First-principles data

formula & system & functional & remark & result \\
\hline
antipolar Pbca phase of HfO2 with 12.5% of the cations replaced by Al, another 6.25% by Ge and 3.12% of the O atoms removed for charge compensation & 0 GPa, Hf26Al4Ge2O62 quasirandom supercell, single configuration & r2SCAN+rVV10 & - & effective coordination number of Al 5.2; mean bond length of Al 1.922 Å; effective coordination number of Hf 6.5; mean bond length of Hf 2.118 Å; effective coordination number of Ge 5.0; mean bond length of Ge 1.829 Å \\
Pca2_1 Hf0.5Zr0.5O2:(Al,Si) with 6.25% Al and 3.12% Si on the cation sublattice and 1.56% charge-compensating V_O on the O sublattice & 0 GPa, Zr15Hf14Al2SiO63 quasirandom supercell, single configuration & r2SCAN+rVV10 & the polar phase is strongly distorted & effective coordination number of Al 5.0; mean bond length of Al 1.890 Å; effective coordination number of Hf 6.4; mean bond length of Hf 2.117 Å; effective coordination number of Zr 6.4; mean bond length of Zr 2.133 Å \\
layered Al-doped Pca2₁ HfO2, Al on 12.5% of cation sites filling adjacent cation planes ⊥ b in turn, with compensating vacancies on 3.12% of O sites & relaxed lattice, Hf28Al4O62 simulation cell & r2SCAN+rVV10 & - & effective coordination number of Al 4.9; mean bond length of Al 1.866 Å; effective coordination number of Hf 6.6; mean bond length of Hf 2.121 Å; effective coordination number of O 3.2; mean bond length of O 2.079 Å \\
Lu-substituted Al0.83Sc0.17N in the rocksalt structure (Lu cation-site fraction 4.17%) & 0 GPa, Al38Sc8Lu2N48 quasirandom supercell, single configuration & r2SCAN+rVV10 & - & effective coordination number of Al 5.9; mean bond length of Al 2.057 Å; effective coordination number of Sc 5.9; mean bond length of Sc 2.145 Å; effective coordination number of Lu 5.9; mean bond length of Lu 2.179 Å \\
P21/c Hf0.5Zr0.5O2 with 12.5% of the cations replaced by Al, charge-balanced by O vacancies at 3.12% site concentration & epitaxially strained to the (001) plane of the polar phase at -2% biaxial strain, in its own lowest-energy orientation, single Hf14Zr14Al4O62 SQS & r2SCAN+rVV10 & - & effective coordination number of Al 5.5; mean bond length of Al 1.908 Å; effective coordination number of Hf 6.4; mean bond length of Hf 2.097 Å; effective coordination number of Zr 6.4; mean bond length of Zr 2.116 Å \\
h-BN-like Al0.67Sc0.33N with 2.08% In substitution on the cation sublattice, layers constrained to be planar & 0 GPa, Al31Sc16InN48 quasirandom supercell, single configuration & r2SCAN+rVV10 & - & effective coordination number of Al 4.6; mean bond length of Al 1.978 Å; effective coordination number of Sc 4.8; mean bond length of Sc 2.111 Å; effective coordination number of In 4.7; mean bond length of In 2.167 Å \\
Zn and Zr co-doped wurtzite AlN (12.5% and 12.5% of cation sites, respectively) & 0 GPa, Al36Zn6Zr6N48 quasirandom supercell, single configuration & r2SCAN+rVV10 & - & effective coordination number of Al 3.9; mean bond length of Al 1.897 Å; effective coordination number of Zr 4.0; mean bond length of Zr 2.061 Å; effective coordination number of Zn 3.9; mean bond length of Zn 2.032 Å \\
Mg-V co-doped h-BN-like AlN (16.7% Mg, 8.33% V of cation sites), constrained to be planar & 0 GPa, Al36Mg8V4N48 quasirandom supercell, single configuration & r2SCAN+rVV10 & - & effective coordination number of Al 4.7; mean bond length of Al 1.951 Å; effective coordination number of Mg 4.9; mean bond length of Mg 2.063 Å; effective coordination number of V 4.4; mean bond length of V 1.890 Å \\